Computed values

| crystal | system | theory | Sr effective coordination number | average bond length of Sr [angstrom] | Hf effective coordination number | average bond length of Hf [angstrom] | Zr effective coordination number | average bond length of Zr [angstrom] |
|---|---|---|---|---|---|---|---|---|
| polar orthorhombic (Pca21) Hf0.5Zr0.5O2 with Sr on 3.12% of the cation sites and compensating vacancies on 1.56% of the O sites | clamped to the polar phase's (111) plane at +3% biaxial strain, in its own lowest orientation, one quasi-random Zr16Hf15SrO63 cell | r2SCAN+rVV10 | 6.3 | 2.463 | 6.5 | 2.137 | 6.3 | 2.150 |
| antipolar o-Hf0.75Zr0.25O2 (Pbca) with 6.25% Sr cation substitution compensated by 3.12% vacancies on the O sublattice | relaxed lattice parameters and positions (zero stress), one Hf23Zr7Sr2O62 SQS, no configurational averaging | r2SCAN+rVV10 | 5.9 | 2.458 | 6.6 | 2.124 | 6.5 | 2.146 |